Relaxed structures from a DFT study of N on O's site next to interstitial Li in ZnO (P63mc)

They can include metastable forms and reference structures, such as a clean host or a free molecule. Learned potentials proposed many of the starting structures, and made any amorphous part.

A periodic cell (LiNO149Zn150), relaxed in DD-r2SCAN (23.1% exact exchange):
301
Lattice="16.1289 0 0 -8.0644 13.968 0 0 0 15.5288" pbc="T T T"
Zn 6.475 1.867 0.007
Zn 9.677 1.865 -0.001
Zn 12.878 1.867 0.007
Zn -0.015 7.472 0.002
Zn 3.24 7.472 0.002
Zn -0.031 1.738 0.071
Zn 3.256 1.738 0.071
Zn 1.612 4.768 0.08
O -0.029 1.866 2.031
O 3.254 1.866 2.031
O 6.461 1.865 1.977
O 9.677 1.864 1.969
O 12.892 1.865 1.977
O -1.601 4.652 1.951
O 1.612 4.671 2.011
O 4.826 4.652 1.951
O 8.06 4.654 1.967
O 11.293 4.654 1.967
O -3.222 7.442 1.967
O 6.446 7.442 1.967
O 9.677 7.443 1.963
O 0 7.451 1.972
O 3.225 7.451 1.972
O -4.837 10.234 1.968
O -1.612 10.24 1.966
O 1.612 10.242 1.968
O 4.836 10.24 1.966
O 8.061 10.234 1.968
O -6.452 13.028 1.975
O -3.222 13.033 1.967
O 0.001 13.036 1.967
O 3.224 13.036 1.967
O 6.447 13.033 1.967
Zn 1.612 0.923 2.577
Zn 4.864 0.917 2.608
Zn 8.07 0.928 2.589
Zn 11.283 0.928 2.589
Zn 14.49 0.917 2.608
Zn -0.005 3.725 2.613
Zn 3.23 3.725 2.613
Zn 6.443 3.728 2.582
Zn 9.677 3.726 2.581
Zn 12.91 3.728 2.582
Zn -1.612 6.511 2.583
Zn 1.612 6.544 2.617
Zn 4.836 6.511 2.583
Zn 8.064 6.517 2.581
Zn 11.29 6.517 2.581
Zn -3.224 9.307 2.58
Zn -0.002 9.316 2.588
Zn 3.226 9.316 2.588
Zn 6.449 9.307 2.58
Zn 9.677 9.308 2.579
Zn -4.843 12.103 2.572
Zn -1.612 12.102 2.582
Zn 1.612 12.105 2.584
Zn 4.836 12.102 2.582
Zn 8.068 12.103 2.572
O 9.677 9.307 4.55
O 1.612 0.932 4.56
O 4.847 0.927 4.575
O 8.067 0.93 4.559
O 11.287 0.93 4.559
O 14.506 0.927 4.575
O -0.001 3.731 4.579
O 3.225 3.731 4.579
O 6.448 3.727 4.555
O 9.677 3.724 4.553
O 12.906 3.727 4.555
O -1.612 6.515 4.555
O 1.612 6.523 4.578
O 4.836 6.516 4.555
O 8.064 6.517 4.552
O 11.29 6.517 4.552
O -3.222 9.309 4.552
O 0 9.311 4.558
O 3.224 9.311 4.558
O 6.447 9.309 4.552
O -4.835 12.102 4.551
O -1.609 12.103 4.553
O 1.612 12.104 4.556
O 4.834 12.103 4.553
O 8.06 12.102 4.551
Zn -0.002 1.858 5.17
Zn 3.226 1.858 5.17
Zn 6.457 1.865 5.176
Zn 9.677 1.863 5.175
Zn 12.896 1.865 5.176
Zn -1.617 4.658 5.186
Zn 1.612 4.659 5.192
Zn 4.841 4.658 5.186
Zn 8.065 4.656 5.167
Zn 11.289 4.656 5.167
Zn -3.227 7.449 5.167
Zn 6.452 7.449 5.167
Zn 9.677 7.448 5.169
Zn -0.006 7.453 5.182
Zn 3.23 7.453 5.182
Zn -4.839 10.239 5.16
Zn -1.614 10.243 5.172
Zn 1.612 10.244 5.176
Zn 4.838 10.243 5.172
Zn 8.063 10.239 5.16
Zn -6.452 13.032 5.157
Zn -3.224 13.029 5.171
Zn 0 13.035 5.175
Zn 3.225 13.035 5.175
Zn 6.449 13.029 5.171
O -0.003 1.865 7.145
O 3.228 1.865 7.145
O 6.455 1.862 7.146
O 9.677 1.862 7.146
O 12.899 1.862 7.146
O 8.066 4.657 7.138
O 11.287 4.657 7.138
O 9.677 7.448 7.14
O -3.228 7.45 7.138
O 6.453 7.45 7.138
O -4.839 10.238 7.132
O -1.613 10.243 7.144
O 1.612 10.244 7.147
O 4.837 10.243 7.144
O 8.064 10.238 7.132
O -6.452 13.033 7.133
O -3.222 13.035 7.14
O 0 13.036 7.146
O 3.225 13.036 7.146
O 6.446 13.035 7.14
O -1.617 4.658 7.156
O 1.612 4.658 7.163
O 4.841 4.658 7.156
O 0.001 7.452 7.152
O 3.223 7.452 7.152
Zn 1.612 0.928 7.744
Zn -4.836 12.101 7.74
Zn 8.06 12.101 7.74
Zn 4.84 0.929 7.755
Zn 8.065 0.929 7.764
Zn 11.288 0.929 7.764
Zn 14.514 0.929 7.755
Zn -0.002 3.723 7.767
Zn 3.227 3.723 7.767
Zn 6.459 3.722 7.755
Zn 9.677 3.725 7.757
Zn 12.894 3.722 7.756
Zn -1.617 6.526 7.757
Zn 1.612 6.521 7.772
Zn 4.841 6.526 7.757
Zn 8.064 6.519 7.756
Zn 11.289 6.519 7.756
Zn -3.228 9.313 7.755
Zn -0.001 9.316 7.765
Zn 3.226 9.316 7.765
Zn 6.452 9.313 7.755
Zn 9.677 9.312 7.753
Zn -1.613 12.105 7.764
Zn 1.612 12.106 7.762
Zn 4.838 12.105 7.764
O 1.612 0.927 9.716
O 4.837 0.931 9.727
O 8.064 0.931 9.734
O 11.29 0.931 9.734
O 14.516 0.931 9.727
O -0.007 3.732 9.744
O 3.231 3.732 9.744
O 6.463 3.72 9.725
O 9.677 3.723 9.727
O 12.89 3.72 9.725
O -1.617 6.533 9.727
O 1.612 6.515 9.747
O 4.841 6.533 9.727
O 8.064 6.519 9.728
O 11.289 6.519 9.728
O -3.226 9.314 9.726
O -0.001 9.314 9.736
O 3.225 9.314 9.736
O 6.45 9.314 9.726
O 9.677 9.313 9.724
O -4.827 12.098 9.708
O -1.614 12.107 9.734
O 1.612 12.107 9.733
O 4.839 12.107 9.734
O 8.052 12.098 9.708
Zn 0.004 1.856 10.341
Zn 3.22 1.856 10.341
Zn 6.448 1.858 10.349
Zn 9.677 1.862 10.349
Zn 12.906 1.858 10.349
Zn -1.636 4.668 10.312
Zn 4.861 4.668 10.312
Zn 8.07 4.658 10.346
Zn 11.283 4.658 10.346
Zn -3.233 7.457 10.347
Zn 6.457 7.457 10.347
Zn 9.677 7.453 10.343
Zn -4.84 10.245 10.344
Zn -1.617 10.245 10.349
Zn 1.612 10.247 10.35
Zn 4.841 10.245 10.349
Zn 8.064 10.245 10.344
Zn -6.452 13.019 10.296
Zn -3.231 13.038 10.35
Zn 6.455 13.038 10.35
Zn 1.612 4.653 10.355
Zn -0.002 7.453 10.351
Zn 3.227 7.453 10.351
Zn -0.001 13.037 10.35
Zn 3.226 13.037 10.35
O 0.012 1.884 12.307
O 3.212 1.884 12.307
O 6.443 1.862 12.32
O 9.677 1.861 12.32
O 12.91 1.862 12.32
O 1.612 4.625 12.347
O -1.675 4.694 12.289
O 4.9 4.694 12.289
O 8.075 4.66 12.317
O 11.278 4.66 12.317
O 0.002 7.445 12.324
O 3.223 7.445 12.324
O -3.235 7.46 12.317
O 6.46 7.46 12.317
O 9.677 7.45 12.313
O -4.838 10.235 12.312
O -1.614 10.245 12.32
O 1.612 10.244 12.321
O 4.839 10.245 12.32
O 8.062 10.235 12.312
O -6.452 12.967 12.251
O -3.235 13.045 12.321
O -0.002 13.036 12.32
O 3.226 13.036 12.32
O 6.46 13.045 12.321
Zn -0.102 3.766 12.842
Zn 3.327 3.766 12.842
Zn 1.612 0.804 12.938
Zn 4.816 0.941 12.948
Zn 8.06 0.93 12.935
Zn 11.294 0.93 12.935
Zn 14.537 0.941 12.948
Zn 6.479 3.719 12.937
Zn 9.677 3.721 12.941
Zn 12.874 3.719 12.937
Zn -1.627 6.546 12.94
Zn 1.612 6.509 12.94
Zn 4.851 6.546 12.94
Zn 8.068 6.522 12.934
Zn 11.286 6.522 12.934
Zn -3.229 9.319 12.942
Zn -0.001 9.316 12.935
Zn 3.225 9.316 12.935
Zn 6.453 9.319 12.942
Zn 9.677 9.312 12.933
Zn -4.839 12.093 12.945
Zn -1.621 12.112 12.935
Zn 1.612 12.108 12.938
Zn 4.845 12.112 12.935
Zn 8.064 12.093 12.945
Li 1.612 2.811 14.237
O 4.893 0.922 14.916
O 8.075 0.932 14.905
O 11.279 0.932 14.905
O 14.461 0.922 14.916
N 1.612 1.005 14.879
O 0.067 3.718 14.863
O 3.158 3.718 14.863
O 6.436 3.728 14.907
O 9.677 3.729 14.912
O 12.917 3.728 14.907
O -1.604 6.505 14.909
O 4.828 6.505 14.909
O 8.061 6.514 14.905
O 11.292 6.514 14.905
O 1.612 6.565 14.911
O -3.226 9.302 14.912
O -0.003 9.322 14.905
O 3.227 9.322 14.905
O 6.45 9.302 14.912
O 9.677 9.3 14.903
O -4.841 12.09 14.91
O -1.61 12.103 14.905
O 1.612 12.108 14.908
O 4.835 12.103 14.905
O 8.065 12.09 14.91
Zn -1.573 4.63 15.507
Zn 4.798 4.63 15.507
Zn 8.056 4.656 15.526
Zn 11.297 4.656 15.526
Zn -3.223 7.439 15.525
Zn 6.447 7.439 15.525
Zn 9.677 7.443 15.521
Zn -4.846 10.241 15.525
Zn -1.62 10.246 15.523
Zn 1.612 10.249 15.525
Zn 4.844 10.246 15.523
Zn 8.07 10.241 15.525
Zn -3.232 13.022 15.52
Zn -0.002 13.038 15.523
Zn 3.227 13.038 15.523
Zn 6.457 13.022 15.52
Zn -6.452 13.134 15.493

A periodic cell (LiNO149Zn150, charge +1, net moment 1 μB), relaxed in r2SCAN:
301
Lattice="16.1778 0 0 -8.0889 14.0103 0 0 0 15.6339" pbc="T T T"
Zn 6.469 1.868 0.028
Zn 9.707 1.863 0.001
Zn -1.623 4.668 0.006
Zn 1.61 4.671 0.002
Zn 4.847 4.672 0.013
Zn 8.084 4.674 0.001
Zn 11.313 4.665 0.009
Zn -3.241 7.47 0.006
Zn -0.005 7.47 -0.001
Zn 3.228 7.473 -0.001
Zn -1.621 10.269 0.002
Zn 1.614 10.269 -0.001
Zn -0.002 13.071 0.013
O -0.002 1.87 1.972
O 3.221 1.874 1.973
O 6.469 1.868 2.023
O 9.714 1.85 1.976
O 12.952 1.874 1.977
O -1.634 4.665 1.988
O 1.61 4.668 1.983
O 4.855 4.667 1.998
O 8.076 4.687 1.976
O 11.293 4.653 1.994
O -3.249 7.462 1.988
O -0.01 7.467 1.978
O 3.227 7.47 1.978
O 6.452 7.485 1.967
O 9.716 7.479 1.977
O -4.854 10.273 1.972
O -1.624 10.27 1.983
O 1.611 10.269 1.978
O 4.846 10.271 1.968
O 8.087 10.274 1.97
O -6.472 13.077 1.97
O -3.238 13.062 1.973
O -0.003 13.081 1.998
O 3.236 13.054 1.967
O 6.469 13.076 1.97
Zn 1.608 0.931 2.598
Zn 4.824 0.918 2.561
Zn 8.101 0.934 2.617
Zn 11.347 0.911 2.558
Zn 14.565 0.93 2.598
Zn -0.009 3.734 2.602
Zn 3.227 3.738 2.604
Zn 6.476 3.748 2.617
Zn 9.679 3.721 2.647
Zn 12.926 3.737 2.613
Zn -1.623 6.536 2.604
Zn 1.609 6.538 2.602
Zn 4.845 6.544 2.602
Zn 11.317 6.525 2.613
Zn 8.08 6.571 2.558
Zn -3.243 9.335 2.602
Zn -0.005 9.334 2.602
Zn 3.233 9.339 2.6
Zn 9.705 9.348 2.598
Zn 6.466 9.351 2.598
Zn -4.862 12.137 2.598
Zn -1.621 12.135 2.604
Zn 1.618 12.133 2.602
Zn 4.859 12.134 2.598
Zn 8.088 12.142 2.595
O 1.61 0.933 4.578
O 4.795 0.901 4.554
O 11.412 0.857 4.551
O 14.577 0.931 4.578
O 8.119 0.986 4.632
O -0.006 3.737 4.584
O 3.251 3.739 4.588
O 6.53 3.738 4.632
N 9.68 3.722 4.612
O 12.914 3.739 4.6
O -1.629 6.533 4.585
O 1.608 6.535 4.581
O 4.848 6.534 4.585
O 11.312 6.513 4.6
O 8.065 6.654 4.551
O -3.239 9.336 4.584
O -0.008 9.335 4.581
O 3.229 9.337 4.581
O 6.464 9.363 4.576
O 9.711 9.358 4.578
O -4.859 12.138 4.578
O 1.611 12.141 4.585
O 4.868 12.126 4.576
O 8.092 12.145 4.574
O -1.609 12.156 4.588
Zn 6.373 1.812 5.092
Zn 9.879 1.847 5.079
Zn 8.156 4.831 5.079
Zn 0.003 1.87 5.215
Zn 3.204 1.875 5.212
Zn 12.98 1.865 5.21
Zn -1.624 4.669 5.21
Zn 1.617 4.67 5.204
Zn 4.868 4.673 5.211
Zn -3.24 7.469 5.21
Zn -0.009 7.468 5.21
Zn 3.222 7.47 5.206
Zn 6.429 7.515 5.218
Zn 9.722 7.507 5.21
Zn -4.851 10.278 5.215
Zn -1.619 10.275 5.204
Zn 1.608 10.266 5.206
Zn 4.844 10.27 5.215
Zn 8.087 10.282 5.204
Zn -3.247 13.047 5.212
Zn 3.251 13.02 5.218
Zn -6.474 13.076 5.207
Zn 0.009 13.089 5.211
Zn 6.476 13.072 5.204
Zn 11.298 4.656 5.273
Li 8.109 2.815 6.411
O 6.559 1.92 7.135
O 0.003 1.865 7.193
O 3.262 1.872 7.187
O 9.636 1.913 7.153
O 12.924 1.869 7.188
O 8.092 4.588 7.153
O -1.609 4.671 7.186
O 1.614 4.671 7.182
O 4.83 4.686 7.189
O 11.372 4.698 7.239
O -3.231 7.481 7.186
O -0.004 7.47 7.187
O 3.227 7.475 7.184
O 6.475 7.456 7.192
O 9.698 7.457 7.188
O -4.855 10.28 7.193
O -1.62 10.272 7.182
O 1.615 10.267 7.184
O 4.852 10.275 7.193
O 8.088 10.273 7.183
O 0.001 13.049 7.189
O -6.465 13.081 7.184
O -3.22 13.099 7.187
O 3.223 13.089 7.192
O 6.468 13.078 7.183
Zn 1.631 0.936 7.816
Zn 14.556 0.932 7.815
Zn 4.901 0.962 7.795
Zn 11.289 0.953 7.799
Zn 0.004 3.734 7.82
Zn 3.215 3.738 7.823
Zn 12.98 3.728 7.842
Zn -1.619 6.539 7.821
Zn 1.611 6.539 7.818
Zn 8.087 6.499 7.799
Zn 4.837 6.559 7.825
Zn 11.336 6.577 7.842
Zn -3.236 9.346 7.82
Zn -0.004 9.336 7.818
Zn 3.233 9.34 7.817
Zn 6.474 9.338 7.816
Zn 9.702 9.339 7.815
Zn -1.627 12.125 7.823
Zn 1.627 12.119 7.825
Zn 4.852 12.148 7.816
Zn 8.091 12.144 7.808
Zn -4.846 12.154 7.816
Zn 8.096 0.835 7.899
Zn 6.388 3.794 7.899
Zn 9.8 3.791 7.909
O 1.626 0.938 9.791
O 4.874 0.947 9.77
O 8.089 0.929 9.834
O 11.308 0.943 9.775
O 14.556 0.936 9.79
O 0.001 3.736 9.795
O 3.237 3.737 9.797
O 6.466 3.74 9.834
O 9.713 3.741 9.844
O 12.946 3.734 9.812
O -1.622 6.537 9.797
O 1.616 6.537 9.794
O 4.851 6.537 9.798
O 8.088 6.521 9.775
O 11.323 6.544 9.812
O -3.236 9.342 9.795
O -0.003 9.341 9.794
O 3.233 9.34 9.793
O 6.472 9.336 9.791
O 9.706 9.338 9.79
O -4.847 12.149 9.791
O -1.617 12.145 9.797
O 1.615 12.143 9.798
O 4.849 12.146 9.791
O 8.09 12.144 9.785
Zn 0.001 1.866 10.418
Zn 3.245 1.865 10.421
Zn 12.937 1.86 10.425
Zn -1.61 4.672 10.435
Zn 1.615 4.67 10.428
Zn -3.231 7.479 10.435
Zn -0.002 7.472 10.425
Zn 3.23 7.474 10.426
Zn 6.475 7.47 10.418
Zn 9.696 7.473 10.425
Zn -4.855 10.278 10.418
Zn -1.62 10.273 10.428
Zn 1.616 10.27 10.426
Zn 4.853 10.275 10.416
Zn 8.088 10.277 10.416
Zn -6.471 13.077 10.416
Zn -3.234 13.088 10.421
Zn 3.235 13.082 10.418
Zn 6.473 13.076 10.416
Zn 6.468 1.867 10.462
Zn 9.712 1.865 10.462
Zn 4.833 4.682 10.455
Zn 8.088 4.678 10.462
Zn 11.348 4.685 10.456
Zn -0.001 13.054 10.455
O -0.001 1.869 12.396
O 3.242 1.867 12.399
O 6.47 1.868 12.426
O 9.703 1.865 12.427
O 12.937 1.866 12.401
O -1.62 4.67 12.41
O 1.616 4.668 12.404
O 4.851 4.67 12.421
O 8.084 4.67 12.427
O 11.324 4.671 12.424
O -3.238 7.472 12.41
O -0.004 7.471 12.402
O 3.232 7.471 12.402
O 6.47 7.469 12.395
O 9.702 7.47 12.401
O -4.854 10.275 12.396
O -1.621 10.275 12.404
O 1.614 10.274 12.402
O 4.85 10.273 12.392
O 8.088 10.275 12.392
O -6.472 13.077 12.392
O -3.234 13.083 12.399
O -0.002 13.075 12.421
O 3.232 13.078 12.395
O 6.471 13.077 12.392
Zn 1.617 0.934 13.019
Zn 4.85 0.933 13.049
Zn 11.328 0.929 13.041
Zn 14.561 0.932 13.022
Zn -0.001 3.734 13.032
Zn 3.229 3.733 13.037
Zn 9.707 3.737 13.045
Zn 12.944 3.732 13.039
Zn -1.62 6.538 13.037
Zn 1.614 6.538 13.03
Zn 4.85 6.544 13.035
Zn 8.085 6.546 13.041
Zn 11.321 6.543 13.039
Zn -3.239 9.342 13.032
Zn -0.003 9.339 13.031
Zn 3.234 9.34 13.026
Zn 6.469 9.342 13.017
Zn 9.705 9.343 13.022
Zn -4.855 12.143 13.019
Zn -1.624 12.139 13.037
Zn 1.62 12.138 13.035
Zn 4.853 12.141 13.017
Zn 8.088 12.143 13.021
Zn 8.085 0.929 13.055
Zn 6.464 3.736 13.055
O 1.615 0.933 14.997
O 4.853 0.935 15.028
O 8.08 0.931 15.03
O 11.327 0.929 15.016
O 14.559 0.933 15
O -0.006 3.737 15.01
O 3.232 3.739 15.015
O 6.464 3.731 15.03
O 9.698 3.732 15.019
O 12.933 3.737 15.017
O -1.624 6.535 15.015
O 1.612 6.537 15.008
O 4.847 6.535 15.012
O 8.085 6.544 15.016
O 11.32 6.531 15.017
O -3.239 9.336 15.01
O -0.005 9.338 15.008
O 3.231 9.339 15.003
O 6.469 9.344 14.994
O 9.704 9.341 15
O -4.856 12.141 14.997
O -1.618 12.139 15.015
O 1.611 12.139 15.012
O 4.854 12.14 14.994
O 8.088 12.142 14.999
Zn -0.002 1.866 15.627
Zn 3.224 1.87 15.627
Zn 12.948 1.867 15.631
Zn 6.46 7.481 15.623
Zn 9.708 7.479 15.631
Zn -4.857 10.275 15.627
Zn 4.85 10.273 15.624
Zn 8.085 10.275 15.624
Zn -6.474 13.076 15.624
Zn -3.24 13.067 15.627
Zn 3.237 13.064 15.623
Zn 6.469 13.074 15.624

A periodic cell (LiNO149Zn150), relaxed in r2SCAN:
301
Lattice="16.1778 0 0 -8.0889 14.0103 0 0 0 15.6339" pbc="T T T"
Zn 6.496 1.873 0.011
Zn 9.706 1.871 0.002
Zn 12.916 1.873 0.011
Zn 8.081 4.67 0
Zn 11.331 4.67 0
Zn -3.233 7.462 0
Zn -0.016 7.495 0.006
Zn 3.251 7.496 0.006
Zn 6.467 7.462 0
Zn -4.861 10.272 0
Zn 1.617 10.28 -0.001
Zn 8.095 10.272 0
Zn -0.028 1.737 0.074
Zn 3.263 1.737 0.074
Zn 1.617 4.787 0.085
O -0.028 1.87 2.04
O 3.262 1.87 2.04
O 6.481 1.87 1.987
O 9.706 1.869 1.979
O 12.931 1.87 1.987
O -1.607 4.666 1.961
O 1.617 4.685 2.023
O 4.841 4.666 1.961
O 8.085 4.668 1.977
O 11.327 4.668 1.977
O -3.232 7.465 1.977
O 0 7.473 1.982
O 3.235 7.473 1.982
O 6.466 7.465 1.977
O 9.706 7.466 1.973
O -4.851 10.265 1.979
O -1.617 10.271 1.976
O 1.617 10.273 1.978
O 4.851 10.271 1.976
O 8.086 10.265 1.979
O -6.472 13.067 1.983
O -3.232 13.072 1.977
O 0.001 13.076 1.977
O 3.234 13.076 1.977
O 6.467 13.072 1.977
Zn 1.617 0.924 2.601
Zn 4.878 0.919 2.629
Zn 8.095 0.931 2.61
Zn 11.317 0.931 2.61
Zn 14.534 0.919 2.629
Zn -0.006 3.735 2.632
Zn 3.24 3.735 2.632
Zn 6.462 3.74 2.602
Zn 9.706 3.737 2.602
Zn 12.949 3.74 2.602
Zn -1.617 6.53 2.603
Zn 4.851 6.53 2.603
Zn 8.088 6.537 2.602
Zn 11.324 6.537 2.602
Zn 1.617 6.564 2.638
Zn -3.234 9.335 2.601
Zn -0.002 9.344 2.609
Zn 3.236 9.344 2.609
Zn 6.468 9.335 2.601
Zn 9.706 9.336 2.599
Zn -4.859 12.139 2.592
Zn -1.617 12.139 2.603
Zn 1.617 12.142 2.605
Zn 4.851 12.139 2.603
Zn 8.093 12.139 2.592
O 1.617 0.934 4.589
O 4.861 0.93 4.602
O 8.091 0.932 4.587
O 11.321 0.932 4.587
O 14.551 0.93 4.602
O -0.001 3.742 4.606
O 3.235 3.742 4.606
O 6.467 3.738 4.582
O 9.706 3.735 4.581
O 12.945 3.738 4.582
O -1.616 6.535 4.583
O 1.617 6.543 4.606
O 4.851 6.535 4.583
O 8.088 6.537 4.579
O 11.324 6.537 4.579
O -3.232 9.337 4.579
O 0 9.339 4.586
O 3.234 9.339 4.586
O 6.466 9.337 4.579
O 9.706 9.335 4.577
O -4.85 12.138 4.578
O -1.614 12.139 4.581
O 1.617 12.141 4.584
O 4.848 12.139 4.581
O 8.085 12.138 4.578
Zn -0.002 1.864 5.209
Zn 3.236 1.864 5.209
Zn 6.477 1.87 5.214
Zn 9.706 1.868 5.213
Zn 12.935 1.87 5.214
Zn -1.622 4.672 5.224
Zn 1.617 4.673 5.23
Zn 4.856 4.672 5.224
Zn 8.089 4.67 5.205
Zn 11.323 4.67 5.205
Zn -3.237 7.471 5.205
Zn -0.006 7.475 5.22
Zn 3.24 7.475 5.22
Zn 6.471 7.471 5.205
Zn 9.706 7.47 5.207
Zn -4.854 10.27 5.198
Zn -1.619 10.274 5.211
Zn 1.617 10.275 5.214
Zn 4.853 10.274 5.211
Zn 8.088 10.27 5.198
Zn -6.472 13.071 5.196
Zn -3.234 13.068 5.209
Zn 0 13.074 5.213
Zn 3.234 13.074 5.213
Zn 6.469 13.068 5.209
O -0.003 1.871 7.191
O 3.237 1.871 7.191
O 6.474 1.867 7.191
O 9.706 1.867 7.191
O 12.938 1.867 7.191
O -1.621 4.672 7.201
O 1.617 4.672 7.208
O 4.855 4.672 7.201
O 8.091 4.672 7.183
O 11.321 4.671 7.183
O -3.238 7.473 7.183
O 0.001 7.474 7.197
O 3.233 7.475 7.197
O 6.472 7.473 7.183
O 9.706 7.471 7.185
O -4.854 10.268 7.176
O -1.617 10.275 7.189
O 1.617 10.275 7.192
O 4.852 10.275 7.189
O 8.088 10.268 7.176
O -6.472 13.073 7.179
O -3.231 13.075 7.185
O 0 13.075 7.191
O 3.234 13.075 7.191
O 6.465 13.075 7.185
Zn 1.617 0.931 7.801
Zn 4.854 0.931 7.812
Zn 8.09 0.932 7.82
Zn 11.322 0.932 7.82
Zn 14.558 0.931 7.812
Zn -0.002 3.734 7.823
Zn 3.236 3.734 7.823
Zn 6.479 3.733 7.81
Zn 9.706 3.736 7.812
Zn 12.933 3.733 7.81
Zn -1.621 6.546 7.812
Zn 1.617 6.54 7.828
Zn 4.856 6.546 7.812
Zn 8.089 6.539 7.811
Zn 11.323 6.539 7.811
Zn -3.238 9.341 7.811
Zn -0.001 9.344 7.821
Zn 3.235 9.344 7.821
Zn 6.472 9.341 7.811
Zn 9.706 9.341 7.808
Zn -4.85 12.137 7.796
Zn -1.618 12.142 7.82
Zn 1.617 12.143 7.818
Zn 4.852 12.142 7.82
Zn 8.084 12.137 7.796
O 1.617 0.93 9.78
O 4.851 0.934 9.79
O 8.088 0.934 9.797
O 11.324 0.934 9.797
O 14.561 0.934 9.791
O -0.007 3.744 9.808
O 3.241 3.744 9.808
O 6.484 3.731 9.787
O 9.706 3.734 9.79
O 12.928 3.731 9.787
O 1.617 6.534 9.81
O 8.089 6.538 9.79
O 11.323 6.538 9.79
O -1.622 6.553 9.789
O 4.856 6.553 9.789
O -3.236 9.343 9.788
O -0.001 9.342 9.799
O 3.235 9.342 9.799
O 6.47 9.343 9.788
O 9.706 9.341 9.786
O -4.841 12.135 9.77
O -1.619 12.144 9.797
O 1.617 12.144 9.796
O 4.853 12.144 9.797
O 8.075 12.135 9.77
Zn 0.004 1.862 10.417
Zn 3.23 1.862 10.417
Zn 6.467 1.864 10.423
Zn 9.706 1.868 10.422
Zn 12.945 1.864 10.423
Zn -1.642 4.683 10.382
Zn 1.617 4.666 10.431
Zn 4.876 4.683 10.382
Zn 8.095 4.672 10.419
Zn 11.317 4.672 10.419
Zn -3.243 7.48 10.42
Zn -0.002 7.476 10.424
Zn 3.236 7.476 10.424
Zn 6.477 7.48 10.42
Zn 9.706 7.476 10.416
Zn -4.855 10.276 10.417
Zn -1.622 10.276 10.422
Zn 1.617 10.278 10.423
Zn 4.856 10.277 10.422
Zn 8.089 10.276 10.417
Zn -6.472 13.058 10.365
Zn -3.241 13.077 10.424
Zn -0.001 13.076 10.423
Zn 3.235 13.076 10.423
Zn 6.475 13.077 10.424
O -6.472 13.002 12.328
O 0.015 1.89 12.391
O 3.219 1.89 12.391
O 6.462 1.868 12.401
O 9.706 1.867 12.4
O 12.95 1.868 12.401
O 1.617 4.636 12.431
O -1.686 4.712 12.367
O 4.921 4.712 12.367
O 8.101 4.674 12.396
O 11.311 4.674 12.397
O -3.246 7.483 12.397
O 0.002 7.468 12.404
O 3.232 7.468 12.404
O 6.48 7.483 12.397
O 9.706 7.473 12.393
O -4.852 10.266 12.392
O -1.619 10.277 12.401
O 1.617 10.276 12.401
O 4.853 10.277 12.401
O 8.087 10.266 12.392
O -3.246 13.085 12.402
O -0.002 13.076 12.401
O 3.236 13.076 12.401
O 6.48 13.085 12.402
Zn -0.111 3.782 12.931
Zn 3.346 3.782 12.931
Zn 1.617 0.798 13.032
Zn 4.829 0.945 13.039
Zn 8.084 0.933 13.026
Zn 11.328 0.933 13.026
Zn 14.583 0.945 13.039
Zn 6.502 3.73 13.029
Zn 9.706 3.732 13.032
Zn 12.91 3.73 13.029
Zn 1.617 6.527 13.03
Zn 8.092 6.542 13.025
Zn 11.32 6.542 13.025
Zn -1.632 6.569 13.032
Zn 4.866 6.569 13.032
Zn -3.238 9.348 13.033
Zn 0 9.344 13.025
Zn 3.235 9.344 13.025
Zn 6.473 9.348 13.033
Zn 9.706 9.341 13.024
Zn -4.853 12.129 13.037
Zn -1.626 12.149 13.026
Zn 1.617 12.145 13.029
Zn 4.86 12.149 13.026
Zn 8.087 12.129 13.037
Li 1.617 2.824 14.323
O 4.908 0.925 15.014
O 8.099 0.934 15.003
O 11.313 0.934 15.003
O 14.504 0.925 15.014
N 1.617 1.007 14.975
O 0.066 3.729 14.961
O 3.169 3.729 14.961
O 6.456 3.74 15.005
O 9.706 3.74 15.01
O 12.956 3.74 15.005
O -1.609 6.524 15.007
O 4.844 6.524 15.007
O 8.085 6.534 15.002
O 11.326 6.534 15.003
O 1.617 6.587 15.008
O -3.236 9.33 15.01
O 6.47 9.33 15.01
O 9.706 9.328 15.001
O -0.003 9.351 15.003
O 3.237 9.351 15.003
O -4.858 12.127 15.008
O -1.616 12.14 15.003
O 1.617 12.145 15.006
O 4.85 12.14 15.003
O 8.092 12.127 15.008
Zn -1.575 4.642 15.615
Zn 4.809 4.642 15.614
Zn 9.706 7.466 15.629
Zn -1.625 10.277 15.632
Zn 4.86 10.277 15.632
Zn -3.243 13.061 15.628
Zn -0.003 13.078 15.631
Zn 3.237 13.078 15.631
Zn 6.478 13.061 15.629
Zn -6.472 13.18 15.6
